DFT results

the study of doping limits (r2SCAN, against HSE06's band edges) predicts that Mg2C in Fm-3m has an n-type doping limit below the conduction band minimum of -0.05 eV, an E_pin(p-type) − E_VBM of 0.19 eV and a larger of the n-type and p-type doping limits of 0.19 eV.
the study of doping limits (r2SCAN+rVV10, against HSE06's band edges) gives Cd4SiS6 in #9 an n-type doping limit below the conduction band minimum of -0.31 eV, an E_pin(p-type) − E_VBM of 0.67 eV and a larger of the n-type and p-type doping limits of 0.67 eV.